DFT results

Compound  Symmetry  System  Method  Result
wurtzite GaN  #186  boron dopant on a gallium site next to a vacant gallium site, charge -1, spin 1, about C1 symmetry, nucleus: Ga with 4 N at 1.92 to 1.96 Å, 5.26 Å from the atom with the most spin  PBEsol on HSE06 geometries  ⁶⁹Ga nuclear quadrupole coupling eQV_zz/h 11.5 MHz; Voronoi atomic spin population ρ -0.002 electrons
monoclinic Ga₂O₃  -  nitrogen dopant on an oxygen site, charge +2, spin 1/2, on the O site with 3 Ga at a mean 1.91 Å, about C1 symmetry, nucleus: Ga with 3 O at 1.81 to 1.84 Å and 1 N at 1.95 Å, 1.95 Å from the atom with the most spin  HSE  ⁶⁹Ga nuclear quadrupole coupling eQV_zz/h 19.9 MHz; EFG asymmetry (V_xx − V_yy)/V_zz 0.85; Voronoi atomic spin population ρ 0.000 electrons; s contribution to the site's PAW-sphere spin magnetisation -0.005 electrons; PAW-sphere p spin population of the atom -0.006 electrons; atomic d spin population ρ_d (PAW sphere) 0.007 electrons